Computed values

compound  symmetry  system  theory  remark  net spin moment of the cell [μB]  largest spin moment on one atom [μB]
Al₆C₃N₂  R-3m  Te_N, substituted fraction x = 1/8  PBEsol  doubtful  0.206  0.007
Nb₃HfO₆  R-3  As_O (3-fold site), substituted fraction x = 1/24  PBEsol  doubtful: the moment doesn't fit the electron count, so bands are partly filled on this k-mesh  0.783  0.128
AgRb₅Sb₂  R-3m  Va_Ag⁰, 32-atom host supercell  LDA  -  0.961  0.119
SnVBaF₆  P1  Baᵢ⁰, 27-atom host supercell  r2SCAN  -  7  2.464
CdSnO2  P1  neutral Sn vacancy (site 1 of 3), 24-atom cell  rev-vdW-DF2  -  0.091  0.011
monoclinic indium digermanate  -  Fe_In, substituted fraction x = 1/8  PBEsol  -  5  3.910
zinc metagermanate ilmenite  -  Rh_Ge, substituted fraction x = 1/8  PBEsol  -  1  0.479
delafossite copper(I) gallium oxide  -  Na_Ga, x_Na = 7.69%  r²SCAN+D4  -  2  0.172
Zn₄Cd₄S₅Te₃  P3m1  Br_S (site 5 of 5), substituted fraction x = 1/15  TM  doubtful  0.318  0.018
ZnWO4  P2/c  Ga substituting for W, 1 in 4  r2SCAN  -  3  0.835
TlRuTeO₆  P312  Heᵢ⁰, 27-atom host supercell  HSE06  -  3.155  1.154
TaK₇As₄  Pmn2₁  Va_As⁰ (6-fold site), 24-atom host supercell  TM  -  1  0.236
VTi₂Zr₂N₅  R3m  S_N (next to 3 V and 3 Zr), substituted fraction x = 1/20  HSE06  doubtful: the cells may be in different spin or electronic states, so their differences needn't come from the stated change  0.980  1.951
Ga₂SeS  Pmn2₁  As_Se (site 1 of 2), substituted fraction x = 1/8  HSE06+D3(BJ)  doubtful  0.500  0.133
CaCdPH  P63mc  neutral Cd vacancy, 32-atom cell  PBEsol+D3  doubtful: the moment doesn't fit the electron count, so bands are partly filled on this k-mesh  0.840  0.218
alpha-trigermanium tetranitride  -  Cu_Ge (site 2 of 2), substituted fraction x = 1/12  optPBE-vdW  doubtful: the moment doesn't fit the electron count, so bands are partly filled on this k-mesh  2.5  0.666